Calculated properties

Task: estimate the the RPA on formation and cohesion (on PBEsol's orbitals) result for 2H-SnS$_{2}$ in P$\bar{3}$m1 (remark: from white Sn).
Answer: RPA energy of formation ΔE$_{f}$ -0.52 eV/atom
Experimentally, it has a formation enthalpy of -154 kJ/mol (298 K).

Q: What does the RPA on formation and cohesion (on PBEsol's orbitals) give for CuAlS2 in Cmmm?
A: The RPA energy of formation ΔE$_{f}$ is -0.94 eV/atom and the cohesive energy in the random-phase approximation is 3.89 eV/atom.

Task: estimate the the RPA on formation and cohesion (on PBEsol's orbitals) result for hexagonal Pd$_{2}$Ge.
Answer: RPA energy of formation ΔE$_{f}$ -0.56 eV/atom and cohesive energy in the random-phase approximation 4.14 eV/atom

Task: estimate the the RPA on formation and cohesion (on PBEsol's orbitals) result for beta-MoGe$_{2}$ in I4/mmm.
Answer: RPA energy of formation ΔE$_{f}$ -0.18 eV/atom and cohesive energy in the random-phase approximation 4.76 eV/atom

Q: What does the RPA on formation and cohesion (on PBEsol's orbitals) give for Si1 Tc1 in Pm$\bar{3}$m?
A: The RPA energy of formation ΔE$_{f}$ is -0.37 eV/atom and the cohesive energy in the random-phase approximation is 5.96 eV/atom.

Q: What does the RPA on formation and cohesion (on PBEsol's orbitals) give for Ca1 Rh2 Si2 in I4/mmm?
A: The RPA energy of formation ΔE$_{f}$ is -0.92 eV/atom and the cohesive energy in the random-phase approximation is 5.13 eV/atom.

Task: estimate the the RPA on formation and cohesion (on PBEsol's orbitals) result for KAlO2 in I-42d.
Answer: RPA energy of formation ΔE$_{f}$ -2.82 eV/atom and cohesive energy in the random-phase approximation 5.03 eV/atom
In experiments on KAlO2 (Pbca), the formation enthalpy is -1141 kJ/mol (298 K).

Q: What does the RPA on formation and cohesion (on PBEsol's orbitals) give for Li2PtGa in F-43m?
A: The RPA energy of formation ΔE$_{f}$ is -0.64 eV/atom.

Task: estimate the the RPA on formation and cohesion (on PBEsol's orbitals) result for B4 Sc1 Y1 in P6/mmm.
Answer: RPA energy of formation ΔE$_{f}$ -0.76 eV/atom and cohesive energy in the random-phase approximation 5.70 eV/atom

Q: What does the RPA on formation and cohesion (on PBEsol's orbitals) give for Cu7 Li4 Ni1 Si4 in P$\bar{4}$3m?
A: The RPA energy of formation ΔE$_{f}$ is -0.23 eV/atom.

Task: estimate the the RPA on formation and cohesion (on PBEsol's orbitals) result for In1 Na2 Pt1 in F$\bar{4}$3m (remark: from fcc In).
Answer: RPA energy of formation ΔE$_{f}$ -0.23 eV/atom

Task: estimate the the RPA on formation and cohesion (on PBEsol's orbitals) result for Cs1 S3 Sn1 in P$\bar{1}$ (remark: from white Sn).
Answer: RPA energy of formation ΔE$_{f}$ -0.87 eV/atom